Computed values

Q: What does rev-vdW-DF2 give for a single Mo adatom on bare RuAl(110)?
A: The distance to the closest Ru atom at the energetically most favorable site is 2.28 Å, the height above the topmost atom of the clean surface at the most stable adsorption site is 1.63 Å, the net atomic charge from Bader analysis at the most stable site is -0.16 e and the unsigned Hirshfeld spin moment of the adatom in its ground-state adsorption site is 0.00 μ_B.

Task: estimate the r2SCAN+rVV10//rev-vdW-DF2 result for CHOH* dissociation to CH* + OH* on TaSi₂(101̄2)-Si (remark: the same calculation in rev-vdW-DF2 missed its lab check; the surface itself rearranges).
Answer: forward barrier Ea,fwd, referenced to the adsorbed reactant 0.51 eV

Task: estimate the ωB97M-V/SMD//B3LYP-D4 with no outer waters result for [Sn(C₂H₄NO₂)(H₂O)₂]⁺ in aqueous solution (distorted seesaw, singlet, ligand bound by 1 amine N and 1 carboxyl O; ligand, in any protonation state: glycinate).
Answer: partial charge on Sn from IAO population analysis 1.18 e, intrinsic atomic orbital charge on the glycinate ligand -0.47 e, mean IAO fragment charge per aquo ligand 0.14 e and IAO partial charge of the most positively charged hydrogen atom 0.442 e

Q: What does ωB97X-D3(BJ) give for gaseous AlH(N(CH3)2)(CH3)?
A: The electric dipole moment is 0.88 D.

Task: estimate the CCSD(T)//ωB97X-D3(BJ) result for the gas-phase dissociative ionization e⁻ + CrMe → Cr + CH3⁺ + 2 e⁻ (remark: not checked against measurements).
Answer: thermochemical threshold at 0 K 11.79 eV

Q: What does a collision-limit estimate on ωB97M-V//PBE0-D3(BJ) give for the gas-phase reaction [Re(CO)5]2 → 2 Re(CO)5 (remark: not checked against measurements; the dimer is a loose pair)?
A: The log10 of the upper limit to the high-pressure-limit rate constant (s⁻¹) at 200 °C is -6.5, the log10 of the upper limit to the high-pressure-limit rate constant (s⁻¹) at 300 °C is -1.7 and the log10 of the upper limit to the high-pressure-limit rate constant (s⁻¹) at 400 °C is 1.7.

Q: What does ωB97M-V//ωB97X-D3(BJ) give for the gas-phase dissociation Ru(MeCp)H⁻ → RuH⁻ + MeCp (remark: not checked against measurements; a ground state's spin is unsure; spin-contaminated)?
A: The dissociation energy D_0 is 3.58 eV.

Task: estimate the DFT-PBEsol result for the SnS-type SnSe monolayer (unpolarized state clamped to the polar lattice, +2% equibiaxial strain) (remark: not checked against measurements).
Answer: total-energy difference E − E(polar) 6.57 meV per 4-atom cell

Q: What does rev-vdW-DF2 give for the dissociation of adsorbed COH into adsorbed CO and H on Ir(111) (remark: this method missed its lab check)?
A: The forward barrier Ea,fwd, referenced to the adsorbed reactant is 1.08 eV.

Task: estimate the LAK result for Al₂Sr₃Ge₂ in Immm (structure optimized with r2SCAN, axes chosen so that c > b > a).
Answer: product of bulk resistivity and electron mean free path for current along a, with constant mean free path 26.4 ×10⁻¹⁶ Ω m², b-axis ρ₀λ figure of merit in the constant-mean-free-path approximation 36.9 ×10⁻¹⁶ Ω m², ρλ along the c axis at constant λ 497 ×10⁻¹⁶ Ω m² and ρ0λ from the directionally averaged conductivity in the constant-mean-free-path approximation 44.8 ×10⁻¹⁶ Ω m²

Task: estimate the PBEsol (partly with r2SCAN force constants) + T-matrix and Boltzmann transport result for chlorine substituting for nitrogen in aluminium nitride (charge state 0, optimized geometry with off-center Cl, 1E20 defects/cc, 300 K, BTE-RTA) (remark: the same calculation in r2SCAN missed its lab check; the change in the bonds probably reaches beyond the atoms calculated).
Answer: 50% accumulation frequency of the lattice thermal conductivity 5.1 THz and MFP below which phonons contribute 50% of the lattice thermal conductivity 52 nm

Q: What does DFT-PBEsol give for wurtzite Al0.67Sc0.33N with Y on 16.7% of the cation sites ((0001) film at 0% biaxial strain, one quasi-random Al24Sc16Y8N48 cell, single domain) (remark: not checked against measurements)?
A: The elastic stiffness constant C11 is 246 GPa, the elastic stiffness constant C12 is 149 GPa, the elastic stiffness constant C13 is 128 GPa, the elastic stiffness constant C33 is 147 GPa and the elastic stiffness constant C44 is 93 GPa.